Simulation summary

clean Ga-adatom GaN(0001)-(2×2) surface, reaction AsH3(g) → AsH2* + H* (dissociative adsorption; AsH2 goes to the Ga rest atom and H to the Ga adatom) at an adatom and the nearest rest atom (bare Ga and bare Ga), slab model with a 1.05 nm² lateral cell / transition-state theory on r2SCAN+rVV10 (remark: this method missed its lab check on barriers) / log rate (base 10, s⁻¹ per free site) with the gas at 1 Torr as the initial state, at 900 °C: 4.5 / log rate (base 10, s⁻¹ per free site) with the gas at 1 Torr as the initial state, at 1100 °C: 4.3 / log10 of the rate constant in s⁻¹ from the adsorbed state at 700 °C: 10.4 / log10 of the rate constant in s⁻¹ from the adsorbed state at 900 °C: 10.8 / log10 of the rate constant in s⁻¹ from the adsorbed state at 1100 °C: 11.1